Compound, Space group, Case, Theory, Result
zinc-blende BeTe, -, "under biaxial strain of +1.6% in the (111) plane, other dimensions fixed", HLE17, hole effective mass (harmonic mean over directions) 0.366 mₑ
Sr2MgO2I2, C2/m, -, PBEsol, V/N 24.1 Å^3/atom